Simulation summary

Ge2 Mo1 Ti2 (space group #127)
functional: r2SCAN meta-GGA
bulk modulus: 169 GPa

Au1 Ir1 La3 (space group #62)
functional: r2SCAN meta-GGA
electrons per atom (filled shells, La 5d): 2.1
band centre from the Fermi level (filled shells, La 5d): -2.11 eV
electrons per atom (filled shells, La 4f): 0.2
band centre from the Fermi level (filled shells, La 4f): -2.18 eV
electrons per atom (filled shells, Ir 5d): 7.9
band centre from the Fermi level (filled shells, Ir 5d): -2.90 eV